First-principles data

## MgZnHg₂S₄ (space group Cm, No. 8)
DFT-LDA results
mean electron mass: 0.09 electron masses